compound	symmetry	case	method	result
BiBPAs	R3m	-	PBEsol	density of states at the Fermi energy 0.360 states/eV per atom
LiNbF6 (lithium hexafluoroniobate)	R-3	-	PBE	cell volume per atom 14.4 A^3/atom
ZnCl2 (zinc(II) chloride)	-	two-dimensional (2D) nanosheet	HSE06	calculated direct band gap 5.854 eV
ordered Ga0.2Al0.8As0.8Sb0.2	R3m	-	PBEsol	frequency of the lowest Γ-point optical mode (negative values denote imaginary frequencies) 39.61 1/cm